Cu2CeSi2 (100) surface [No. 139], 6.0 Å film | MS-PBEl | E_vac − EF 3.86 eV
yttrium triiodide (YI3), La substituting for Y in a sheet, 1 in 8 | HSEsol | theoretical largest eigenvalue gap in the neighborhood of the Fermi level 4.112 eV | theoretical energy separation between the highest filled and lowest empty states 4.112 eV